Calculated properties

Calculations on vanadium incorporated on the aluminum sublattice in AlN (charge +1, spin 1/2, about Cs symmetry, nucleus: N with 1 V at 1.91 Å and 3 Al at 1.92 to 1.93 Å, 1.91 Å from the atom with the most spin, mean of 3 alike) with r²SCAN on HSE06 geometries (remark: sensitive to the k-mesh) yield a quadrupole coupling eQVzz/h of ¹⁴N of -0.45 MHz and a net spin on the atom (in its Voronoi cell) of 0.007 electrons.
Calculations on Cd on Ga's site next to In on Ga's site in wurtzite GaN (space group P63mc) (charge 0, spin 1/2, about Cs symmetry, nucleus: N with 3 Ga at 1.94 to 1.95 Å and 1 Cd at 2.25 Å, with the most spin) with r²SCAN on HSE06 geometries yield a quadrupole coupling eQVzz/h of ¹⁴N of 1.91 MHz and a net spin on the atom (in its Voronoi cell) of 0.367 electrons.